Computed values

Q: What does DD-PBE0 on HSE06 geometries give for the N-vacancy pair (N_O–Va_Al) in sapphire (aluminum(III) oxide) (spin-1/2 center with charge -1 and roughly C1 symmetry)?
A: The net unpaired spin on all aluminum atoms combined is 0.01 electrons, the net unpaired spin on all nitrogen atoms combined is 0.85 electrons and the net unpaired spin on all oxygen atoms combined is 0.14 electrons.

Q: What does PBEsol on HSE06 geometries give for a vacant N site (Va_N) in 2H-aluminium nitride (Q = -2, S = 1/2, point group ~Cs)?
A: The net unpaired spin on all aluminum atoms combined is 0.71 electrons and the net unpaired spin on all nitrogen atoms combined is 0.29 electrons.